First-principles data

Formula	Symmetry	System	Theory	Cation-site NH3 adsorption energy [eV]
MnO6Ti2	No. 136	(110) slab, on: cation, u: Mn 0.8	r2SCAN+U with 0.8 eV on Mn	-1.73